First-principles data

PBEsol on rescaled r2SCAN geometries gives an added fluorine atom in amorphous Ta36Si14N50 (in one cell, at the highest saddle of the easiest endless path, with nearby atoms Ta 2.05, Si 2.09, Ta 2.09, N 2.27, N 2.31, Ta 2.55 Å away, without zero-point energy) (remark: not checked against measurements; a most stable site has a host atom moved to another place, and a lower one may have been missed; for H in metallic glasses such barriers are mostly above the measured ones; a learned potential made the glass) a diffusion activation energy E_D of 2.91 eV. PBEsol on rescaled r2SCAN geometries gives an added helium atom in amorphous Ti35Al15N50 (mean across simulation boxes, uncorrected for zero-point motion) (remark: not checked against measurements; the glass itself settled at a site, which makes this unsure; leaves out a cell with no converged saddle; for H in metallic glasses such barriers are mostly above the measured ones; a learned potential made the glass) a diffusion activation energy E_D of 1.95 eV.